Simulation summary

1. cubic W in Pm3̄n, A15-type structure, tensile axis [111], uniaxial stress state: DFT-r2SCAN energy relative to the unstrained structure at 1% tensile strain 1.4 meV per atom, energy relative to the unstrained structure at 2.5% tensile strain 8.7 meV per atom, energy relative to the unstrained structure at 5% tensile strain 33.3 meV per atom, energy relative to the unstrained structure at 7.5% tensile strain 71.6 meV per atom, energy relative to the unstrained structure at 10% tensile strain 121.3 meV per atom, energy relative to the unstrained structure at 12.5% tensile strain 180.8 meV per atom